Computed values

| formula | case | method | remark | result |
|---|---|---|---|---|
| Si(100)-(2×1) passivated with one Cl per dimer atom (two per dimer) | etch step (*Si)SiCl3 + *Si-Cl → *Si-*Si + SiCl4(g) (SiCl4 leaving, with a neighbour's Cl; once the site has reacted with 2 Cl2), 1.18 nm² surface cell | r²SCAN+rVV10 | this method missed its lab check on barriers; includes the strain of a crowded layer | energy barrier 0.42 eV; transition-state energy relative to the adsorbed products 1.09 eV; overall barrier including desorption (largest rise from any state to a later one) 0.42 eV |
| Ru(0001) with 4.0×10¹⁴ Cl/cm² on its terrace | etch step *RuCl3 + *Cl → RuCl4(g) (the Ru is an adatom, and takes Cl from the terrace), 1.01 nm² surface cell | rev-vdW-DF2//r²SCAN+rVV10 | not checked against measurements; a lower path may exist; its electronic state is in doubt; the saddle may be that of another motion | energy barrier 0.11 eV; transition-state energy relative to the adsorbed products 0.37 eV |
| α-cristobalite SiO2(101) surface with a single-silanol density of 4.9 nm⁻² | reaction O-SiMe3* + NH3 → O-H* + SiMe3(NH2) (inhibitor's displacement; following O-H* + SiMe3(NMe2) → O-SiMe3* + HNMe2; the grafted Si is bonded to one O of the surface), 1.63 nm² surface cell | rev-vdW-DF2//r²SCAN+rVV10 | not checked against measurements; a higher saddle may lie on the way | activation energy from the adsorbed state 1.67 eV; transition-state energy relative to the separated reactants 0.99 eV; energy barrier of the reverse surface reaction, from adsorbed products 0.80 eV; overall energy barrier including desorption (largest rise from any state to a later one) 1.69 eV |
| Ge(100)-(2×1), with one SH and one H on each dimer, and every SH on the same side of the row | reaction S-H* + Hf(NMe2)4 → S-Hf(NMe2)3* + HNMe2 (first ligand exchange), 1.28 nm² cell | HSE06-D3(BJ)//r²SCAN+rVV10 | r2SCAN+rVV10 missed its lab check on barriers; a barrierless path may exist; the reference surface relaxed to a lower form | activation energy from the adsorbed state 0.04 eV; transition-state energy relative to the separated reactants -0.72 eV; energy barrier of the reverse surface reaction, from adsorbed products 0.96 eV; overall energy barrier including desorption (largest rise from any state to a later one) 0.40 eV |
| AlN(0001) with 3/4 ML NH2 and 1/4 ML NH3 on the top-layer Al atoms | reaction N-H* + Hf(OtBu)4 → N-Hf(OtBu)3* + tBuOH (Hf(OtBu)4 = tetrakis(tert-butoxo)hafnium), 1.00 nm² supercell | r²SCAN+rVV10 | this method missed its lab check on barriers; crowded by its periodic images; the polar slab has an unscreened field | activation barrier from the adsorbed state 1.10 eV; transition-state energy relative to the separated reactants -0.03 eV |
| amorphous HfO2 with 6.7 OH per nm², carrying the product of O-H* + Ru(EtCp)2 → O-Ru(EtCp)* + EtCpH | reaction Ru(EtCp)* + H2 → RuH(EtCp)* + H* (with that H on an atom that held the fragment), 1.19 nm² cell | HSE06-D3(BJ)//r²SCAN+rVV10 | not checked against measurements; one patch of a glass that a learned potential made; the adsorbed molecule has a nearly broken bond; the reference surface relaxed to a lower form | activation barrier from the adsorbed state 0.70 eV |
| otherwise hydrogen-terminated Si(110) surface | reaction GeH2(g) → GeH2* (addition to dangling bonds; the Ge atom bridges the two sites) at two bonded surface atoms (bare Ge and bare Ge), 1.25 nm² surface cell | r²SCAN+rVV10 | this method missed its lab check on barriers; no saddle was found | activation barrier relative to the start of the reaction pathway 0.00 eV |
| bixbyite-structure Y2O3(111) surface hydroxylated with 3.1 bridge-bonded OH per nm² | reaction OH* + aniline → NHPh* + H2O (surface group's replacement), 1.94 nm² surface cell | rev-vdW-DF2//r²SCAN+rVV10 | not checked against measurements; a higher saddle may lie on the way; the product isn't quite the equation's | activation energy from the adsorbed state 0.83 eV; transition-state energy relative to the separated reactants -0.38 eV; ΔE‡_rev (referenced to an intermediate) 0.25 eV; overall energy barrier including desorption (largest rise from any state to a later one) 1.99 eV |
| bare TiN(100) | reaction IMe → C5H7N2* + H* (by C-H scission, on the surface's metal atoms; IMe = 1,3-dimethylimidazol-2-ylidene), 1.16 nm² cell | r²SCAN+rVV10 | this method missed its lab check on barriers | activation barrier from the adsorbed state 1.51 eV; transition-state energy relative to the separated reactants -0.07 eV |
| model native oxide of W: a-WO3, 4.1 OH nm⁻² | reaction HfCp2Me2 → Hf(C5H5)2Me* + Me* (HfCp2Me2 = bis(cyclopentadienyl)dimethylhafnium), 1.46 nm² supercell | HSE06-D3(BJ)//r²SCAN+rVV10 | r2SCAN+rVV10 missed its lab check on barriers; one patch of a glass that a learned potential made | activation barrier from the adsorbed state 0.40 eV; transition-state energy relative to the separated reactants -0.47 eV |
| bare copper(110) | reaction SiMe3(NMe2) → SiMe3* + NMe2* (SiMe3(NMe2) = (dimethylamino)trimethylsilane), 1.08 nm² supercell | r²SCAN+rVV10 | this method missed its lab check on barriers; a lower path may exist | activation barrier from the adsorbed state 1.49 eV; transition-state energy relative to the separated reactants 0.19 eV |
| NH2/OH/NH-terminated amorphous Si2N2O (1.7, 3.4 and 3.4 groups/nm², respectively) | reaction N-H* + MoCl5 → N-MoCl4* + HCl, 1.18 nm² supercell | r²SCAN+rVV10 | this method missed its lab check on barriers; includes a surface proton's move; its edge-sharing tetrahedra may be unusually reactive; one patch of a glass that a learned potential made; the slab has a lower form | activation barrier from the adsorbed state 0.91 eV |
| (111)B-oriented GaAs with a clean 2×2 surface | reaction Al(CH3)3(g) → Al(CH3)2* + CH3* (dissociative adsorption) at two atoms of one trimer (bare As and bare As), 1.66 nm² surface cell | rev-vdW-DF2//r²SCAN+rVV10 | r2SCAN+rVV10 missed its lab check on barriers | activation energy from the adsorbed state 1.41 eV; transition-state energy relative to the separated reactants 0.88 eV; reverse barrier height E_b,rev 1.57 eV; energetic span δE, max(E_j − E_i) with state j after state i 1.41 eV |
| Cu2O(100) surface bearing 5.6 bridging OH groups per nm², representing the native oxide of copper | reaction RuCpEt(CO)2 → C9H9O2Ru* + H* (by C-H scission; RuCpEt(CO)2 = dicarbonyl(cyclopentadienyl)(ethyl)ruthenium), 1.43 nm² supercell | r²SCAN+rVV10 | this method missed its lab check on barriers | activation barrier from the adsorbed state 1.49 eV; transition-state energy relative to the separated reactants 0.65 eV |
| Re(0001) with 5.7×10¹⁴ Cl/cm² on its terrace | etch step *ReCl4 + *Cl → ReCl5(g) (the Re is an adatom, and takes Cl from the terrace), 1.05 nm² surface cell | RPBE//r²SCAN+rVV10 | not checked against measurements; the saddle may be that of another motion | energy barrier 0.47 eV |
| bare bixbyite In2O3(111) | ligand transfer O* + NbCl5 → O-NbCl4* + Cl*, which hands Cl to a top In atom (originally bonded to 5 O), 1.78 nm² cell | RPBE//r²SCAN+rVV10 | not checked against measurements; a higher saddle may lie on the way | activation energy from the adsorbed state 1.30 eV; transition-state energy relative to the separated reactants 0.40 eV |